Q: What does ωB97M-V//ωB97X-D3(BJ) give for the gas-phase dissociation AlMe2(NC4H8)⁺ → AlMe(NC4H8)⁺ + CH3 (ligand: pyrrolidino) (remark: not checked against measurements)?
A: The energy of dissociation at 0 K is 2.27 eV.

Task: estimate the ωB97M-V//ωB97X-D3(BJ) result for the gas-phase dissociation Zr(vinyl)(NMe2)3⁺ (rearranged) → Zr(NMe2)3⁺ + C2H3 (remark: not checked against measurements).
Answer: energy of dissociation at 0 K 1.82 eV

Task: estimate the ωB97M-V//ωB97X-D3(BJ) result for the gas-phase dissociation As(NEtMe)2(OH)⁻ → As(NEtMe)2⁻ + OH (remark: not checked against measurements; the ion is at best metastable).
Answer: energy of dissociation at 0 K 2.13 eV

Task: estimate the ωB97M-V//ωB97X-D3(BJ) result for the gas-phase dissociation As(NEtMe)2(OH)⁺ → As(NEtMe)2⁺ + OH (remark: not checked against measurements).
Answer: energy of dissociation at 0 K 2.05 eV

Q: What does ωB97M-V//ωB97X-D3(BJ) give for the gas-phase dissociation V(NMe2)4⁺ → V(NMe2)3 + NMe2⁺ (rearranged) (remark: not checked against measurements)?
A: The energy of dissociation at 0 K is 2.52 eV.

Task: estimate the ωB97M-V//ωB97X-D3(BJ) result for the gas-phase dissociation CoCp(CO)(NMe3)⁺ → CoCp(CO)⁺ + NMe3 (remark: not checked against measurements; a ground state's spin is unsure).
Answer: energy of dissociation at 0 K 2.19 eV

Q: What does ωB97M-V//ωB97X-D3(BJ) give for removal of one neutral chlorine atom from gaseous TeCl(NiPr2)⁻ to leave Te(NiPr2)⁻ (remark: not checked against measurements)?
A: The energy of dissociation at 0 K is 2.71 eV.

Task: estimate the ωB97M-V//ωB97X-D3(BJ) result for the gas-phase dissociation Pd(NH2)(hfac)⁺ → Pd(NH2)⁺ + hfac (hfac: hexafluoroacetylacetonato) (remark: not checked against measurements).
Answer: energy of dissociation at 0 K 2.37 eV

Q: What does ωB97M-V//ωB97X-D3(BJ) give for the gas-phase dissociation Co(MeCp)(C4H6)⁺ → Co(MeCp)⁺ + 1,3-C4H6 (ligand: butadiene) (remark: not checked against measurements; the double hybrid and the other functionals disagree)?
A: The energy of dissociation at 0 K is 2.53 eV.

Q: What does ωB97M-V//ωB97X-D3(BJ) give for the gas-phase dissociation Mn(iPr-amd)2⁻ → Mn(iPr-amd) + iPr-amd⁻ (iPr-amd: N,N'-diisopropylacetamidinato) (remark: not checked against measurements; the ion is at best metastable)?
A: The energy of dissociation at 0 K is 1.64 eV.

Task: estimate the ωB97M-V//ωB97X-D3(BJ) result for the gas-phase dissociation IrCp(vtms)(CO)⁻ → Ir(vtms)(CO)⁻ + Cp (vtms: vinyltrimethylsilane) (remark: not checked against measurements; the ion is at best metastable; a dipole-bound anion wouldn't show in this basis).
Answer: energy of dissociation at 0 K 2.29 eV

Q: What does ωB97M-V//ωB97X-D3(BJ) give for the gas-phase dissociation Mo(vtms)(CO)4⁺ → Mo(vtms)(CO)3 + CO⁺ (vtms: vinyltrimethylsilane) (remark: not checked against measurements; far from the other functionals; a structure keeps a stray imaginary mode)?
A: The energy of dissociation at 0 K is 8.32 eV.

Q: What does ωB97M-V//ωB97X-D3(BJ) give for the gas-phase dissociation LaCl2(NiPr2)⁺ → LaCl(NiPr2) + Cl⁺ (remark: not checked against measurements)?
A: The energy of dissociation at 0 K is 11.17 eV.

Task: estimate the ωB97M-V//ωB97X-D3(BJ) result for the gas-phase dissociation ScPhCl2⁺ (rearranged) → ScCl2 + Ph⁺ (remark: not checked against measurements; unsure, as CCSD(T) disagrees).
Answer: energy of dissociation at 0 K 3.44 eV

Task: estimate the ωB97M-V//ωB97X-D3(BJ) result for the gas-phase dissociation MnCp(CO)2(CNMe)⁺ → MnCp(CO)(CNMe) + CO⁺ (CNMe: methyl isocyanide) (remark: not checked against measurements; the double hybrid and the other functionals disagree; a ground state's spin is unsure).
Answer: energy of dissociation at 0 K 9.52 eV

Q: What does ωB97M-V//ωB97X-D3(BJ) give for the gas-phase dissociation LaCl2(NHtBu)⁺ (rearranged) → LaCl2 + NHtBu⁺ (rearranged) (remark: not checked against measurements)?
A: The energy of dissociation at 0 K is 1.21 eV.